Calculated properties

scandium niobium aluminum boride Sc₂NbAlB₈ (space group No. 191); r²SCAN; plasma frequency 4.16 eV; rms Fermi velocity 5.99 ×10⁵ m/s; resistivity times mean free path 17.7 ×10⁻¹⁶ Ω m²; lowest plasma frequency 4.03 eV; highest plasma frequency 4.23 eV; resistivity times mean free path along best axis 16.2 ×10⁻¹⁶ Ω m²
Ca₂LaRu intermetallic (space group No. 63); r2SCAN+rVV10; plasma frequency 2.69 eV; rms Fermi velocity 3.57 ×10⁵ m/s; resistivity times mean free path 26.5 ×10⁻¹⁶ Ω m²; lowest plasma frequency 2.40 eV; highest plasma frequency 2.92 eV; resistivity times mean free path along best axis 21.4 ×10⁻¹⁶ Ω m²
MgAu2Sn (space group Pm); r²SCAN; plasma frequency 6.77 eV; rms Fermi velocity 10.3 ×10⁵ m/s; resistivity times mean free path 11.8 ×10⁻¹⁶ Ω m²; lowest plasma frequency 6.36 eV; highest plasma frequency 7.35 eV; resistivity times mean free path along best axis 10.3 ×10⁻¹⁶ Ω m²
Hf4NS5 (space group C2/m); r²SCAN; plasma frequency 2.58 eV; rms Fermi velocity 4.57 ×10⁵ m/s; resistivity times mean free path 35.8 ×10⁻¹⁶ Ω m²; lowest plasma frequency 1.27 eV; highest plasma frequency 3.78 eV; resistivity times mean free path along best axis 17.3 ×10⁻¹⁶ Ω m²
La3CSb (space group P63/mmc); r2SCAN+rVV10; plasma frequency 2.56 eV; rms Fermi velocity 3.03 ×10⁵ m/s; resistivity times mean free path 25.1 ×10⁻¹⁶ Ω m²; lowest plasma frequency 2.47 eV; highest plasma frequency 2.72 eV; resistivity times mean free path along best axis 19.5 ×10⁻¹⁶ Ω m²
cerium rhodium germanide CeRhGe₃ (space group No. 107); r²SCAN; plasma frequency 2.97 eV; rms Fermi velocity 4.46 ×10⁵ m/s; resistivity times mean free path 26.5 ×10⁻¹⁶ Ω m²; lowest plasma frequency 2.77 eV; highest plasma frequency 3.34 eV; resistivity times mean free path along best axis 21.1 ×10⁻¹⁶ Ω m²
FeNi₃Pd intermetallic (space group No. 2); r²SCAN; plasma frequency 5.57 eV; rms Fermi velocity 4.59 ×10⁵ m/s; resistivity times mean free path 10.6 ×10⁻¹⁶ Ω m²; lowest plasma frequency 5.37 eV; highest plasma frequency 5.78 eV; resistivity times mean free path along best axis 9.07 ×10⁻¹⁶ Ω m²
La8Co2Ni (space group Cm); r²SCAN; plasma frequency 1.64 eV; rms Fermi velocity 1.77 ×10⁵ m/s; resistivity times mean free path 35.4 ×10⁻¹⁶ Ω m²; lowest plasma frequency 1.42 eV; highest plasma frequency 1.89 eV; resistivity times mean free path along best axis 30.1 ×10⁻¹⁶ Ω m²
Sc6GeP2Te3 (space group C2/m); r²SCAN; plasma frequency 3.27 eV; rms Fermi velocity 4.96 ×10⁵ m/s; resistivity times mean free path 23.7 ×10⁻¹⁶ Ω m²; lowest plasma frequency 2.17 eV; highest plasma frequency 3.84 eV; resistivity times mean free path along best axis 17.3 ×10⁻¹⁶ Ω m²
platinum boride Pt₂B (space group No. 225); r²SCAN; plasma frequency 8.13 eV; rms Fermi velocity 11.6 ×10⁵ m/s; resistivity times mean free path 8.79 ×10⁻¹⁶ Ω m²
Au₂In₃Al intermetallic (space group No. 115); r²SCAN; plasma frequency 7.41 eV; rms Fermi velocity 12.4 ×10⁵ m/s; resistivity times mean free path 11.8 ×10⁻¹⁶ Ω m²; lowest plasma frequency 7.26 eV; highest plasma frequency 7.48 eV; resistivity times mean free path along best axis 11.5 ×10⁻¹⁶ Ω m²
Ta₂Rh₉Zn intermetallic (space group No. 123); r²SCAN; plasma frequency 4.91 eV; rms Fermi velocity 4.57 ×10⁵ m/s; resistivity times mean free path 9.95 ×10⁻¹⁶ Ω m²; lowest plasma frequency 3.93 eV; highest plasma frequency 5.33 eV; resistivity times mean free path along best axis 8.42 ×10⁻¹⁶ Ω m²